First-principles data

A gain peak (mostly the antisymmetric deformation of CH3 bonded to C) in the infrared difference spectrum (after less before, reacting groups only, field normal to the surface, 20 cm-1 line width) of the step O-H* + Si(nPr)Cl3 → O-Si(nPr)Cl2* + HCl on hydroxylated α-Al2O3(0001), with 15.3 bridging OH per nm² (1.4 nm² cell) was studied in r2SCAN+rVV10 (remark: not checked against measurements; the product may have lower forms), where its integrated absorption intensity A gained per cell, as for one IR line of equal height equals 8.3 km/mol.